Q: What does DFT-HSE06 give for a 2D form of PbS?
A: The ionization potential is 4.68 eV.

Experiment gives Rh (Fm-3m) a work function of 4.98 eV (thermionic emission).
Task: estimate the DFT-PBE result for hcp Rh(0001) [No. 194] (thickness t = 8.8 Å).
Answer: work function 5.25 eV